GGA-PBEsol predicts that Mg1 Na1 O2 Rb1 [C2/c] ((001) biaxial strain, ε_∥ = +3%, ε_⊥ = 0) has a calculated smallest direct gap of 2.413 eV.
mBEEF gives Bi1 Ga2 P1 [I-42d] (remark: doubtful: it includes the strain energy of another functional's geometry) an energy of formation of -0.2 eV/atom.
rev-vdW-DF2 predicts that S2 Sb2 Se1 [R-3m] (3 GPa) has a volume of 24 Å³/atom.
r2SCAN+SOC gives Al3 In1 Se4 [Pm-3m] a volume of 22 Å³/atom.
r²SCAN predicts that Ca2 La1 Sc1 [P4mm] (cell parameters taken from Ca2LaY) has a density of states within about 0.2 eV of the Fermi level of 1.305 states/eV per atom, a mean Fermi velocity of 1.328 10⁵ m/s, a Drude plasma energy (mean over directions) of 1.525 eV, a Drude plasma energy (in the basal plane) of 1.655 eV, a Drude plasma energy (along c) of 1.224 eV and a resistivity times mean free path, ρλ (mean over directions) of 46.84 10⁻¹⁶ Ω m².
TASK gives rock-salt HgS a density of states within about 0.2 eV of the Fermi level of 0.406 states/eV per atom and a mean Fermi velocity of 5.231 10⁵ m/s.
r²SCAN gives Ge4 Hf3 Ta4 Ti1 [I4mm] a volume of 18 Å³/atom.
GGA-PBEsol predicts that Ag2HgSiS3Te [Cm] has an energy of formation of -0.3 eV/atom.